{"formula": "Y3Zn4Si4 (yttrium zinc silicide)", "sg": "Immm", "case": "(114) face, terminated by Si over Si and Zn", "xc": "r2SCAN", "work function [eV]": 4.1}
{"formula": "Ag2BeGeSe4", "sg": "I-4", "case": "substitutional vanadium impurity at the Ge site", "xc": "r²SCAN with HSE06 band edges", "FWHM at 300 K of the luminescence from hole capture by a centre of charge -1 [eV]": 0.21}
{"formula": "Mg2B24C (001) surface", "sg": "P-4n2", "case": "terminated by Mg over 2 B, from the bulk band edges", "xc": "HSE06", "E_vac − E_VBM [eV]": 5.6}
{"formula": "Ag2HgSnTe3S (010) surface", "sg": "Cm", "case": "terminated by Te over Ag", "xc": "r²SCAN+rVV10", "direction-averaged surface stress (tensile positive) [N/m]": 0.3}
{"formula": "AlTiN2 (aluminum titanium nitride)", "sg": "P4/mmm", "case": "neutral N vacancy defect (VN), 1b lattice site, (x, y, z) = (0, 0, 0.5), N-rich chemical potential limit", "xc": "r2SCAN", "ΔEf [eV]": 3.2}
{"formula": "Ca2P2S6", "sg": "P2_1/c", "case": "S vacancy defect (VS), Wyck. 4e, frac. coords [0.27, 0.69, 0.95]", "xc": "r²SCAN with HSE06 band edges", "remark": "further charges may be stable", "(1+/2+) charge transition level above the VBM [eV]": 0.49, "(1+/2+) charge transition level below the CBM [eV]": 3.74, "(0/1+) charge transition level above the VBM [eV]": 0.84, "(0/1+) charge transition level below the CBM [eV]": 3.39}
{"formula": "K3GeO3(NH2)", "sg": "P-1", "case": "(011) face, terminated by H over K", "xc": "r2SCAN", "change in distance of the outermost H atoms from the slab midplane on relaxation [Å]": -0.03}
{"formula": "Ti5Si4 (titanium silicide)", "sg": "P4_12_12", "case": "(110) face, terminated by Ti5Si4 over 2 Si", "xc": "r2SCAN", "change in distance of the outermost Si atoms from the slab midplane on relaxation [Å]": 0.14}
{"formula": "calcium orthoborate", "sg": "R-3c", "case": "substitutional Ge impurity at the B site (GeB)", "xc": "r²SCAN with HSE06 band edges", "remark": "further charges may be stable", "(0/1+) charge transition level above the VBM [eV]": 2.39, "(0/1+) charge transition level below the CBM [eV]": 4.36, "(1-/0) charge transition level above the VBM [eV]": 3.21, "(1-/0) charge transition level below the CBM [eV]": 3.55}
{"formula": "GeO2", "sg": "P42/mnm", "case": "F migration by the interstitial mechanism, rutile, charge +1", "xc": "HSE06", "migration barrier height along [1 -1 0] [eV]": 1.88}
{"formula": "Sr3Ga2O6 (strontium gallium oxide)", "sg": "I4/mmm", "xc": "r2SCAN", "distance to the convex hull [meV per atom]": 16, "cohesive energy [eV atom⁻¹]": 5.20, "calculated density [g/cm³]": 5.53}
{"formula": "intermetallic CaMg2Ni9", "sg": "R-3m", "case": "interchange of one Ca atom and one Mg atom, charge: 0", "xc": "r2SCAN", "antisite pair formation energy (nearby sites) [eV]": 0.56}